{"formula": "EuBi2O4I", "sg": "P4/mmm", "case": "at 600 K", "xc": "r2SCAN", "50% quantile of the κ_L-weighted phonon frequency distribution [cm^-1]": 67, "90% quantile of the κ_L-weighted phonon frequency distribution [cm^-1]": 304}
{"formula": "MgNiGe2O6", "sg": "No. 15", "case": "at a temperature of 600 K", "xc": "r²SCAN+U", "50% quantile of the κ_L-weighted phonon frequency distribution [cm^-1]": 61, "90% quantile of the κ_L-weighted phonon frequency distribution [cm^-1]": 196}